Calculations on SrZn3 in Pmmn with PBEsol (remark: without LO-TO splitting) yield a highest-frequency Γ mode without LO–TO splitting of 215 cm-1.
With SevenNet-l3i5 (machine-learned potential), we obtain for Rb2Co2NiS4 in Fmmm (remark: doubtful: it relaxed to a cell whose proportions differ from the given one's by over 8%; without LO-TO splitting) a highest-frequency Γ mode without LO–TO splitting of 426 cm-1.
With PBEsol, we obtain for TiMnFePt in F-43m (remark: without LO-TO splitting) a highest-frequency Γ mode without LO–TO splitting of 255 cm-1.
With PBEsol, we obtain for MgPd3P in P21/m (remark: without LO-TO splitting) a highest-frequency Γ mode without LO–TO splitting of 420 cm-1.
With PBEsol, we obtain for TiRu2Pt2Al3 in P4mm (remark: without LO-TO splitting) a highest-frequency Γ mode without LO–TO splitting of 422 cm-1.
Calculations on La2Cu3Si in P63/mmc with PET-MAD-S 1.6 (machine-learned potential) (remark: without LO-TO splitting) yield a highest-frequency Γ mode without LO–TO splitting of 253 cm-1.
Calculations on MgTl2SiSe4 in I-42m with AM05 (remark: without LO-TO splitting) yield a highest-frequency Γ mode without LO–TO splitting of 410 cm-1.
With PET-MAD-S 1.6 (machine-learned potential), we obtain for MgNbRuAl in F-43m (remark: without LO-TO splitting) a highest-frequency Γ mode without LO–TO splitting of 348 cm-1.
With EAM (force field), we obtain for Co4PdNi3 in C2/m (remark: without LO-TO splitting) a highest-frequency Γ mode without LO–TO splitting of 303 cm-1.
With PBEsol, we obtain for PtPd4Cu4 in I4/mmm (remark: without LO-TO splitting) a highest-frequency Γ mode without LO–TO splitting of 218 cm-1.
With PET-OMat-S (machine-learned potential), we obtain for Co3Cu2Al8 in Cmmm (remark: without LO-TO splitting) a highest-frequency Γ mode without LO–TO splitting of 363 cm-1.
With MACE-MPA-0 (machine-learned potential), we obtain for YNbO4 in P2/c (remark: without LO-TO splitting) a highest-frequency Γ mode without LO–TO splitting of 756 cm-1. As measured, YNbO4 (M fergusonite (monoclinic), C2/c) has a highest zone-centre phonon of 832 cm⁻¹ (Raman-active modes only, Raman spectroscopy).